Simulation summary

With r²SCAN+rVV10, we obtain for LaAg3(CN)6·3H2O in P63/mcm a C 2p orbital occupancy per atom of 2.5, an occupied C 2p band centre relative to the VBM of -3.65 eV, an O 2p orbital occupancy per atom of 4.9, an occupied O 2p band centre relative to the VBM of -4.96 eV, a N 2p orbital occupancy per atom of 3.6 and an occupied N 2p band centre relative to the VBM of -3.56 eV.
With r²SCAN+U, we obtain for Na2CuCrF7 in Pnma a Cu 3d orbital occupancy per atom of 9.1, an occupied Cu 3d band centre relative to the VBM of -3.38 eV, a Cr 3d orbital occupancy per atom of 3.8, an occupied Cr 3d band centre relative to the VBM of -2.01 eV, a F 2p orbital occupancy per atom of 5.7 and an occupied F 2p band centre relative to the VBM of -3.66 eV.